Computed values

Formula & Case & Method & Remark & Molecular adsorption energy (negative if bound) [eV] \\
\hline
amorphous SiO2 with 4.1 OH per nm² & Mo(CO)6 adsorbed on a full inhibitor layer of 1,3-dimethylimidazol-2-ylidene (bound by IMe + H* → C5H9N2*; 0.7 per nm²), 1.45 nm² cell & r2SCAN+rVV10 & not checked against measurements; one patch of a glass that a learned potential made; the slab has a lower form & -0.66 \\
clean Ru(0001) & tricarbonyl(trimethylenemethane)ruthenium adsorbed on a full inhibitor layer of pentanenitrile (bound by BuCN → C5H8N* + ½ H2; 2.5 per nm²), 1.57 nm² cell & optB88-vdW//r2SCAN+rVV10 & not checked against measurements & -0.85 \\
clean W(110) & (cyclopentadienyl)tris(dimethylamido)hafnium adsorbed on a full inhibitor layer of thiophene (bound by thiophene → C4H4S*; 2.7 per nm²), 1.48 nm² cell & rev-vdW-DF2//r2SCAN+rVV10 & not checked against measurements & -0.87 \\
amorphous HfO$_{2}$ surface with an OH density of 6.7 nm⁻² & (cyclopentadienyl)tris(dimethylamido)hafnium adsorbed on a full inhibitor layer of trimethoxy(propyl)silane (bound by Si(nPr)(OMe)3 + H* → SiC5H13O2* + CH4O; 2.5 per nm²), 1.19 nm² cell & ωB97M-V//r2SCAN+rVV10 & not checked against measurements; one patch of a glass that a learned potential made & -0.82 \\
non-crystalline Si$_{3}$N$_{4}$ with 4.3 surface NH$_{2}$ and 4.3 surface NH per square nanometer & tricarbonyl(1,3-cyclohexadiene)ruthenium adsorbed on a full inhibitor layer of acetylacetone (enol) (bound by Hacac + NH2* → C5H7O2* + NH3; 3.4 per nm²), 1.16 nm² cell & rev-vdW-DF2//r2SCAN+rVV10 & not checked against measurements; one patch of a glass that a learned potential made; the slab has a lower form & -0.55 \\
TiN (100), bare & C6H6 adsorbed, 1.16 nm² cell & rev-vdW-DF2//r2SCAN+rVV10 & not checked against measurements & -0.64 \\
amorphous Al2O3 with 7.2 OH per nm² & MoCl5 adsorbed on a full inhibitor layer of CF3COOH (bound by CF3COOH + OH* → C2O2F3* + H2O; 3.6 per nm²), 1.11 nm² cell & HSE06-D3(BJ)//r2SCAN+rVV10 & not checked against measurements; includes a rearrangement of the surface; one patch of a glass that a learned potential made; the slab has a lower form & -0.76 \\
bare Cu(111) & bis(ethylcyclopentadienyl)ruthenium adsorbed on a full inhibitor layer of ethanol (bound by EtOH → C2H5O* + ½ H2; 4.7 per nm²), less one molecule per cell,, 1.48 nm² cell & optB88-vdW//r2SCAN+rVV10 & not checked against measurements & -0.93 \\